DFT results

With r²SCAN+U, we obtain for PtCuSr2O6 (P21/c) a strontium electric field gradient (V_zz) of -4.96 ×10²¹ V/m², a strontium electric field gradient (EFG) asymmetry parameter of 0.23, an absolute value of eQV_zz/h at the strontium nucleus of 36.6 MHz, a maximum strontium nuclear quadrupole resonance (NQR) frequency of 6.08 MHz, a copper electric field gradient (V_zz) of 18.1 ×10²¹ V/m² and a copper electric field gradient (EFG) asymmetry parameter of 0.10.